DFT results

r2SCAN run on ordered Ta0.5Nb0.5Ge (space group P-6m2, no. 187) finished: volume = 21.9 Å³/atom
PBE run on lithium fluoride (space group Fm-3m, no. 225), P = 20 GPa finished: bulk modulus = 144 GPa; vs measured: LiF (rocksalt, Fm-3m) at ambient pressure: bulk modulus 70 GPa (adiabatic)